DFT results

Compound	Symmetry	Case	Theory	Remark	Result
cleavage of the Mo–O bond by H3PO4 in water for the MoO2(OH)-OMoO2OH cluster model of MoO3	-	no further explicit waters, etchant at 1 mol/L, a path on which the metal first binds the new group	ωB97M-V/C-PCM//B3LYP-D4	this method missed its lab check; includes the metal's uptake of water; the metal may hold too few waters; forms with a further bridge, which can be much lower, were left out	Gibbs energy of the product complex relative to the separated reactants (25 °C) 23.9 kJ/mol
amorphous phase of In-Ga-Zn-O with 5:1:6 cation stoichiometry	-	In atom (bonded to 5 O at 2.03 to 2.25 Å), defect-free, quenched sample 6	DFT (r2SCAN)	such values missed their lab check, which had only other elements; a learned potential made the glass	quadrupole coupling C_Q of ¹¹⁵In -206 MHz; field-gradient asymmetry η 0.81
gas-phase dissociative ionization e⁻ + Hf(NMe2)3(OSiH3) → Hf(NMe2)3 + SiH3O⁺ (rearranged) + 2 e⁻	-	-	B2GP-PLYP-D3(BJ)//ωB97X-D3(BJ)	not checked against measurements	thermochemical threshold energy at 0 K 12.42 eV
oxygen-vacancy–nitrogen complex near the interface of an amorphous Al2O3 film on amorphous InGaZnO4	-	2.5 Å into the amorphous InGaZnO4 from interface 2	DFT (r2SCAN)	one site in one model; shallow levels aren't counted; the defect moves or rebonds away from this site; includes a wider rearrangement of the stack; a more oxidized form may be more stable	stable charge with the Fermi level at the VBM of amorphous InGaZnO4 5 e
alpha-Al2O3	-	C-for-Al substitution, net spin 2 μB at charge +3 and 1 μB at charge +2	DFT (r2SCAN)	one charge would lose its carrier to a band; such barriers missed their lab check, and real ones can be far lower	classical capture barrier from the configuration-coordinate curves (hole capture at charge +2) 0.38 eV
Ni_3 cluster on the clean wurtzite ZnO(10-10) surface	-	lowest heaped or upright form	r2SCAN+rVV10	the heaped form may be barely stable, or a saddle	shortest Ni-Ni distance within the cluster 2.18 Å; shortest distance to a surface O atom 1.91 Å; net Bader charge on the cluster 0.63 e; net Hirshfeld spin moment on the cluster 2.9 μB; adhesion energy against the free cluster frozen in this shape (positive if bound) 3.95 eV
Ge	-	Pt at a substitutional site, in its lowest form at each charge	hybrid DFT (HSE06)	a charge isn't stable at this strain	change in formation energy at -2% biaxial strain in the (001) plane in the most favourable orientation (charge +1, Fermi level at the valence band top) -87 meV; change in formation energy at +2% biaxial strain in the (001) plane in the most favourable orientation (charge +1, Fermi level at the valence band top) 95 meV; change in formation energy at -1% strain under uniaxial stress along [110] in the most favourable orientation (charge +1, Fermi level at the valence band top) 27 meV
SiH3SiH2 adsorbed on Si-terminated NbSi2(10-12) precovered with 5.2 I per nm²	-	1.53 nm² cell	rev-vdW-DF2	the layer rearranges into a higher form than its reference, and a lower one may exist	net Bader charge on the adsorbate -0.12 e; work function change on adsorption 0.10 eV; highest harmonic wavenumber of the adsorbate 2167 cm-1
C on O's site with added F near the interface of amorphous HfO2 on amorphous InGaZnO4	-	0.9 Å into the amorphous InGaZnO4 from interface 1	hybrid DFT (HSE06)	one site in one model	net spin moment (charge state +5) 0.00 μB
AlN	F-43m	in shear on (111) along [-1-12], other stresses relaxed	DFT (PBEsol)	-	true shear stress (at 1.4% shear strain) 1.20 GPa; true shear stress (at 3.5% shear strain) 3.16 GPa; true shear stress (at 7% shear strain) 6.84 GPa; true shear stress (at 10.5% shear strain) 11.0 GPa; true shear stress (at 14% shear strain) 15.4 GPa; true shear stress (at 17.5% shear strain) 19.9 GPa
monolayer of MoS2 with S replaced by Cl at 2.9 per nm²	-	recoil ejection of MoCl2 from the surface, kick along the outward normal to the group MoCl2 as a whole with ligands that it shared with its neighbours, which has 4 Mo-S and 4 Cl-Mo bonds to the surface and whose Mo lies 1.90 Å below the highest atom, 1.40 nm² cell at 0 K, one trajectory after a recoil of 13.12 eV	r2SCAN molecular dynamics	-	kinetic energy of the MoCl2 along the normal (at 159.54 fs) 1.51 eV; kinetic energy of the MoCl2 along the normal (at 199.58 fs) 1.16 eV; kinetic energy of the MoCl2 along the normal (at 242.05 fs) 0.89 eV; kinetic energy of the MoCl2 along the normal (at 297.26 fs) 0.74 eV
single Sc atom on suspended single-layer 1H-MoTe2 with one V_Te in the top face	-	-	rev-vdW-DF2 on r2SCAN+rVV10 geometries	not checked against measurements	barrier to pass through the sheet from where it lands (from above) 3.33 eV; barrier to pass through the sheet from where it lands (from below) 0.12 eV
NTi	Fm-3m	P bound to the Ti vacancy, P next to 3 N, including the vacancy's formation, P taken from PH3 with release of H2, removed Ti referred to the pure element	DFT (r2SCAN)	not checked against measurements	solution energy (without zero-point energy) 6.37 eV; solution energy (with zero-point energy) 6.20 eV
Ni3Si	Pm-3m	La-for-Ni substitution, rich limits set by the pure elements or spontaneous vacancies, ignoring other compounds	DFT (r2SCAN)	not checked against measurements	solution energy (Ni-rich, La from bulk La) 4.46 eV; solution energy (Si-rich, La from bulk La) 3.88 eV
Si0.5Ge0.5 (100) (2×1) dimer-reconstructed surface, one H per dimer atom, with 3.3 extra O/nm²	-	recoil ejection of SiO from the surface, kick along the outward normal to the group SiO as a whole with ligands that it shared with its neighbours, which has 3 Si-Ge and 1 O-Si bonds to the surface and whose Si lies 3.54 Å below the highest atom, 1.22 nm² cell at 0 K, one trajectory after a recoil of 14.81 eV	r2SCAN molecular dynamics	-	kinetic energy of the SiO along the normal (at 69.55 fs) 4.05 eV; kinetic energy of the SiO along the normal (at 80.13 fs) 4.03 eV; kinetic energy of the SiO along the normal (at 92.13 fs) 4.24 eV; kinetic energy of the SiO along the normal (at 104.11 fs) 4.08 eV; kinetic energy of the SiO along the normal (at 115.8 fs) 3.93 eV; kinetic energy of the SiO along the normal (at 127.72 fs) 3.90 eV
monoclinic Ga2O3	-	S-Li pair (S_{O}–Li_{Ga}), charge +2, on the Ga site with 6 O at 1.94 to 2.07 Å and the O site with 4 Ga at 1.87 to 2.07 Å, atom: Li with 4 O at 1.78 to 2.12 Å, 1 S at 2.30 Å and 2 Ga at 2.58 Å, part of the defect	r2SCAN ΔSCF	such values missed their lab check, which had only other elements	core-level Li 1s binding-energy shift (relative to Li on Ga's site at charge -2) 1.45 eV; initial-state part of the Li 1s shift (relative to Li on Ga's site at charge -2) 1.88 eV; final-state (screening) part of the Li 1s shift (relative to Li on Ga's site at charge -2) -0.43 eV